{"formula": "Zn9Ni2Hf3", "sg": "#71", "xc": "r2SCAN meta-GGA", "states at the Fermi level [per eV per atom]": 0.40}
{"formula": "Ga2RhCa6", "sg": "#189", "xc": "r2SCAN meta-GGA", "states at the Fermi level [per eV per atom]": 0.41}
{"formula": "IrMgCa4", "sg": "#15", "xc": "r2SCAN meta-GGA", "states at the Fermi level [per eV per atom]": 0.61}
{"formula": "Rh3Ce2Ge5", "sg": "#72", "xc": "r2SCAN meta-GGA", "states at the Fermi level [per eV per atom]": 0.69}
{"formula": "Pd2ScSb", "sg": "#225", "xc": "r2SCAN meta-GGA", "states at the Fermi level [per eV per atom]": 0.32}
{"formula": "AlCoLa", "sg": "#12", "xc": "r2SCAN meta-GGA", "states at the Fermi level [per eV per atom]": 0.64}
{"formula": "Au2Ba2AsP", "sg": "#187", "xc": "r²SCAN+rVV10", "states at the Fermi level [per eV per atom]": 0.060}
{"formula": "In8Pd3Sr3", "sg": "#12", "xc": "r2SCAN meta-GGA", "states at the Fermi level [per eV per atom]": 0.40}